Formula; Symmetry; Case; Theory; Remark; Result
bulk BAs (F-43m) in which Sn substitutes for 6.25% of the B (N_Sn = 2.3×10²¹ cm⁻³); -; non-SOC calculation, ordered array of neutral impurities, host at its undoped r2SCAN lattice constants; HSE06 on r2SCAN geometries; not checked against measurements; "host-core-aligned shift of the valence band maximum (VBM) with doping 0.023 eV; unfolded spectral weight of the valence band maximum 92 %; fraction of the valence band edge state on tin 6.4 %; CBM shift upon doping, with host-core alignment -0.254 eV; conduction-band-edge spectral weight after doping 93 %; CBM weight on Sn 10 %"
A-lanthana; -; Ni substitutional on La, charge +1, spin 2, about Cs symmetry, nucleus: Ni with 4 O at 1.86 to 1.93 Å, part of the defect and with the most spin; DD-PBE0 on HSE06 geometries; a lower, rearranged state exists; Voronoi atomic spin population ρ 2.055 electrons
In-Ga-O in the amorphous phase (In:Ga at. ratio 2:1); -; "O atom (bonded to 2 In and 1 Ga; 3.23 Å from the defect) at interstitial H (charge +1; as a hydroxyl; nearest metals In at 2.3 Å, In at 2.5 Å, In at 2.8 Å, In at 2.8 Å and In at 2.8 Å)"; HSE06 on r2SCAN geometries; "such values missed their lab check; a learned potential made the glass"; ¹⁷O quadrupole coupling C_Q (eQV_zz/h) 3.87 MHz
clean (111) surface of platinum; -; "surface Pt atom (bonded to 9 Pt, and to C of the adsorbate; 0.2 Å above the adsorbate-free surface's top heavy atom; one of 2 alike) beside reacted GaEt3 (split into C2H5Ga (on Pt) and 2 × C2H5 (on Pt)), coverage 0.94 × 10¹⁴ cm⁻²"; PBEsol ΔSCF on r2SCAN+rVV10 geometries; "its lab check passed, but had no case like this; other products may be lower"; "Pt 4f7/2 core-level binding energy (CLBE, Fermi-level reference, aligned to one measured peak) 71.40 eV; EB(Pt 4f7/2) − EB(substrate Pt 4f7/2) 0.34 eV"
tungsten; Im-3m, no. 229; ordered alloy with Al on 1 of 16 W sites, neutral W15Al supercell, space group Pm-3m, uniaxial tension along [100], transverse stresses relaxed; DFT (r2SCAN); -; "interatomic distance for the most elongated W–W neighbor pair under 0% tensile strain 3.177 Å; interatomic distance for the most elongated W–W neighbor pair under 1% tensile strain 3.211 Å; interatomic distance for the most elongated W–W neighbor pair under 2.5% tensile strain 3.262 Å; interatomic distance for the most elongated W–W neighbor pair under 5% tensile strain 3.346 Å; interatomic distance for the most elongated W–W neighbor pair under 7.5% tensile strain 3.433 Å; interatomic distance for the most elongated W–W neighbor pair under 10% tensile strain 3.519 Å"
first transition state in the aqueous cleavage of the Si-O bond of Si(OH)3-OHf(OH)3 (a cluster model of a silicate of Hf) by water (helped by H3PO4); -; "3 further explicit waters, etchant at 1 mol/L, associative path; at this point: Si-O forms and 2 H transfers"; ωB97M-V/SMD//B3LYP-D4; -; "WBI of the Si–O bond to the leaving group 0.66; IAO net charge q(Si) of the central atom 1.86 e; leaving O atom charge (IAO) -0.92 e; Si-O Wiberg bond order (forming bond) 0.51"
tantalum metal; Im-3m, no. 229; Ar on Ta's site at the 1/2⟨111⟩ edge dislocation, slip vector 1/2⟨111⟩ on (110), line sense along ⟨112⟩, one defect per 8.0 Å of dislocation length; DFT-PBEsol; -; "Ar nearest-neighbour distance in bulk 2.60 Å; Löwdin charge of Ar in the bulk 0.54 e"
tetragonal (P42/nmc) Hf0.5Zr0.5O2 with Si on 3.12% of the cation sites and Ce on 3.12% of the cation sites; -; stress-free, one quasi-random Hf15Zr15SiCeO64 cell; DFT (LDA); "not checked against measurements; the tetragonal cell is distorted, and is tetragonal only on average"; one third of the trace of the optical dielectric tensor 5.38
a Ga dangling bond (backed by two As and one O) near the interface of Al2O3 on cation-terminated In0.5Ga0.5As(001); -; 0.5 Å into the In0.5Ga0.5As from interface 1, the upper cation-terminated (001) face of In0.5Ga0.5As against Al2O3, total charge 0, reaction: among the atoms of Ga• + HCl, a step that breaks As-In, In-O, O-Al and Cl-H and forms In-O, In-Cl, Ga-H and Al-O; hybrid DFT (HSE06); "one path at one site in one model; a more direct path may be much lower; not checked against measurements"; energy of the transition state relative to the final state 0.75 eV
an extra Ru atom in amorphous La2Hf2O7; -; charge -1, Fermi level at mid-gap, mean over cells' lowest sites; r2SCAN+rVV10 on r2SCAN geometries; "not checked against measurements; a learned potential made the glass"; "solution energy referenced to bulk Ru 4.02 eV; solution energy relative to an isolated Ru atom -2.65 eV"
In-Zn-O in the amorphous phase (In:Zn at. ratio 5:1); -; "In atom (bonded to 6 O; 3.86 Å from the defect) at an O vacancy holding two H (charge +2; as one H on metal and a hydroxyl; the missing O was bonded to 3 In; nearest metals In at 2.0 Å, In at 2.3 Å, In at 2.7 Å, Zn at 2.8 Å and In at 3.5 Å)"; DFT (r2SCAN); "not checked against measurements; a learned potential made the glass; without the cell's charged background, about 0.2 eV higher per unit of positive charge; with the core hole its sign may differ"; "In 1s XPS binding energy shift (initial-state approximation) referenced to the mean of all In sites in the defect-free film -0.11 eV; initial-state indium 1s core-electron binding energy minus that of the same atom without the defect 0.27 eV"
In-Zn-O in the amorphous phase (In:Zn at. ratio 1:2); -; "In atom (bonded to 6 O; 3.56 Å from the defect) at an O vacancy holding one H (charge -1; as H on metal; the missing O was bonded to 4 Zn; nearest metals Zn at 1.7 Å, Zn at 1.7 Å, Zn at 1.9 Å, Zn at 2.3 Å and Zn at 3.2 Å)"; LAK on r2SCAN geometries; "such values missed their lab check, which had only other elements; a learned potential made the glass; it may ionize in a larger cell; metals trap two of the electrons, and in HSE06 such forms are almost never as stable as charge +1"; nuclear quadrupole interaction constant C_Q(¹¹⁵In) 264 MHz
entrance-channel complex of the gas-phase RhCl2F + HF → RhClF2 + HCl protolysis; -; multiplicity = 3; r2SCAN-D4//ωB97X-D3(BJ); not checked against measurements; H_rel (298 K, separated reactants as zero) -48.4 kJ/mol
Si(111) surface, reconstructed (2×2) with adatoms and rest atoms and initially bare, after adsorbing 3.9 HF per square nanometre; -; removal of one surface atom as SiF4(g), simulation cell with a 1.53 nm² cross-section parallel to the surface; rev-vdW-DF2//r2SCAN+rVV10; "not checked against measurements; a rebuilt layer, which a real surface needn't reach; an upper bound"; energy of removal at the most favourable site found, using surface ligands where any are needed 2.13 eV
gaseous RhH(CH2CHCH2)(SiCl3)(CO); -; -; ωB97X-D3(BJ); -; total dipole moment 4.47 D
an O vacancy near the interface of orthorhombic HfO2(100) on amorphous SiO2; -; 1.9 Å into the amorphous SiO2 from interface 1, at a site bonded to 2 Si; HISS; "one site in one model; the defect moves or rebonds away from this site; not converged with the cell's size; the same calculation in HSE06 missed its lab check"; thermodynamic transition level (+2/0) with respect to the valence band maximum of orthorhombic HfO2 2.89 eV
an extra Zn atom in amorphous W2C; -; relaxed from the largest voids, mean over sites; RPBE on r2SCAN geometries; "not checked against measurements; a learned potential made the glass; the glass settled further at some sites"; solution energy referenced to bulk Zn 1.28 eV
near-interface N_O in an a-HfO2/a-In3GaZn2O8 stack; -; 2.6 Å from interface 1 on the amorphous In3GaZn2O8 side; HISS; "one site in one model; includes a wider rearrangement of the stack; its depth differs with its charge; the same calculation in HSE06 missed its lab check"; (+5/+4) charge transition level above the VBM of amorphous In3GaZn2O8 2.19 eV
amorphous In-Zn oxide (In:Zn = 1:1); -; "In atom (bonded to 5 O; 3.36 Å from the defect) at an O vacancy holding one H (charge -1; as H on metal; the missing O was bonded to 1 In and 2 Zn; nearest metals Zn at 1.8 Å, In at 2.4 Å, Zn at 2.4 Å, In at 3.4 Å and Zn at 3.7 Å)"; DFT (r2SCAN); "such values missed their lab check, which had only other elements; a learned potential made the glass; it may ionize in a larger cell; metals trap two of the electrons, and in HSE06 such forms are almost never as stable as charge +1"; "nuclear quadrupole interaction constant C_Q(¹¹⁵In) 117 MHz; quadrupole asymmetry parameter η 0.75"
Rh(100) slab with adsorbed atomic Si; -; -; optB88-vdW//rev-vdW-DF2; the same calculation in rev-vdW-DF2 missed its lab check; formation energy with SiH4(g) and H2(g) as reference states -2.12 eV
zinc-blende GaAs; F-43m; Ga on As's site next to interstitial H, net spin 1 μB at charge 0 and 0 μB at charge -1; HISS + one-dimensional multiphonon theory with HSE06 coupling; "from an extrapolated curve; other routes probably dominate; such values missed their lab check badly, and real capture can be far faster"; hole capture cross section by direct multiphonon emission at room temperature for the defect in charge state -1 2.1e-15 cm²
wurtzite aluminum nitride; P6_3mc, no. 186; Mg–Mg complex (Mg_Al–Mg_Al), charge -1, spin 1/2, about Cs symmetry, nucleus: N with 4 Al at 1.88 to 1.90 Å, 2.94 Å from the atom with the most spin, mean of 2 alike; hybrid DFT (HSE06); -; Np↑ − Np↓ in the atom's PAW sphere 0.019 electrons
the gas-phase oxidative addition Ir(CH2CHCH2)(CO)2 + HI → IrH(CH2CHCH2)I(CO)2; -; -; PBE0-D3(BJ)//ωB97X-D3(BJ); "the same calculation in ωB97M-V missed its lab check on transition metals' reaction enthalpies; the path may end in a higher isomer of the product"; ΔHr(T = 298 K) -113.2 kJ/mol
Al(Me-amd)Cl2 adsorbed on Al-terminated θ-CuAl2(001); -; Me-amd: N,N'-dimethylacetamidinate; detailed balance with unit sticking on r2SCAN+rVV10//rev-vdW-DF2; the same calculation in rev-vdW-DF2 missed its lab check on binding energies; desorption rate constant at 200 °C, log10(k/s⁻¹) 0.4